DFT results

Formula; Symmetry; System; Theory; Remark; Volume [Å³ per atom]
Zr3Ti3CN2; P-31m; 2 + 2 superlattice; GGA-PBEsol; -; 14.3
CoNiIr4Si4 (cobalt nickel iridium silicide); P-3m1; 1 + 1 superlattice; AM05; -; 13.1
Si2SnGe; P-4m2; 2 + 2 superlattice; GFN1-xTB (tight binding); -; 25.1
HfTiCo2B6 (hafnium titanium cobalt boride); Amm2; 1 + 1 superlattice; PET-OMat-S (machine-learned potential); -; 8.7
HfV2MoN2 (hafnium vanadium molybdenum nitride); Imm2; -; PET-OMAD-S (machine-learned potential); doubtful: it relaxed to a cell whose proportions differ from the given one's by over 8%; 12.0
Sc4InGaS2 (scandium indium gallium sulfide); P-6m2; 1 + 1 superlattice; SevenNet-l3i5 (machine-learned potential); -; 20.1
Hf6FeSe2; P-62m; -; r²SCAN; -; 18.6
Pb2CdSnSe2S2; Pm; 1 + 1 superlattice; MACE-MPA-0 (machine-learned potential); -; 26.4